Formula; Symmetry; Functional; Magnetic moment [μB/atom]
Cs2GaAlTi2O8; No. 4; r2SCAN; 0.00